First-principles data

Formula & Symmetry & Method & D(E) averaged from about 0.4 eV below to about 0.4 eV above E$_{F}$ [states/eV per atom] \\
\hline
TaW$_{3}$S$_{7}$Te & P3m1, trigonal & optB86b-vdW & 0.224 \\